DFT results

Within SevenNet-l3i5 (machine-learned potential), a neutral Ti_V center (site 1 of 2) in Sb2TiV5 (No. 115) (32-atom cell, from the pure elements) is found to have a formation energy E_f of -0.1 eV. Within HSE06, the (10-10) surface of HfNi3Zn2 (P-3m1) (10.8 Å film) is found to have a computed bandgap of 0.0 eV. A Zn_Al center (site 4 of 5) in Al5CuTi4 (No. 156) (1 in 20) was studied in HSE06, where its ΔE_sub equals 0.5 eV. A neutral Nb vacancy (site 2 of 4) in Nb4W3 (P1) (35-atom cell, W-rich) was studied in SevenNet-l3i5 (machine-learned potential), where its formation energy E_f equals 2.6 eV.